[transition-state theory on r²SCAN+rVV10] bare W(110), reaction Hf(NMe2)4 → C8H23HfN4* + H* (by C-H scission; Hf(NMe2)4 = tetrakis(dimethylamido)hafnium) at a full inhibitor layer of pinacolborane (bound by HBpin → BC6H12O2* + ½ H2; 2.7 per nm²), 1.48 nm² cell, gas at 10 Pa (remark: not checked against measurements; a product has no bond to the surface, and might desorb; with estimated vibrations): lg(k_rev/s⁻¹), T = 250 °C = -1.8
[transition-state theory on r²SCAN+rVV10] bare Mo(110), reaction MoO2Cl2 → MoOCl2* + O* at a full inhibitor layer of hexanethiol (bound by HexSH → C6H13S* + ½ H2; 5.9 per nm²), less one molecule per cell,, 1.54 nm² cell, gas at 10 Pa (remark: not checked against measurements; from a constrained structure, not a true saddle; the inhibitors move aside, over an unknown barrier; the reference layer relaxed to a lower form; the top may be a constrained point on the way into the layer; with estimated vibrations): lg(k_rev/s⁻¹), T = 400 °C = -13.6, log10 of the reactive sticking coefficient at 400 °C = -2.8
[transition-state theory on optB88-vdW//r²SCAN+rVV10] amorphous HfO₂ with 6.7 OH/nm², reaction O-H* + Si(nPr)Cl3 → O-Si(nPr)Cl2* + HCl (Si(nPr)Cl3 = trichloro(propyl)silane), 1.19 nm² cell, gas at 10 Pa (remark: r2SCAN+rVV10 missed its lab check on sticking probabilities; a higher saddle may lie on the way; one patch of a glass that a learned potential made; other bonds change too; the saddle may be that of another motion): lg(k_rev/s⁻¹), T = 250 °C = 4.6, log10 of the reactive sticking coefficient at 250 °C = -1.2
[transition-state theory on r²SCAN+rVV10] clean TiN(100) surface, reaction Mo(CO)6 → Mo(CO)5* + CO* at a full inhibitor layer of 1,3-dimethylimidazol-2-ylidene (bound by IMe → C5H7N2* + ½ H2; 3.4 per nm²), 1.78 nm² cell, gas at 10 Pa (remark: not checked against measurements; a product has no bond to the surface, and might desorb; an unconfirmed saddle; its electronic state is in doubt; with estimated vibrations): lg(k_rev/s⁻¹), T = 250 °C = 9.5